ordered Zr0.5Ti0.5S2 [Imma] / DFT (r2SCAN) (remark: doubtful: the cell and its end members may not have kept one structure) / formation energy referenced to the Fd-3m phases of TiS2 and ZrS2 14.10 meV per atom
ordered Zr0.75Ti0.25S2 [R-3m] / WC (remark: doubtful: it includes the strain energy of another functional's geometry) / formation energy referenced to the Fd-3m phases of TiS2 and ZrS2 8.263 meV per atom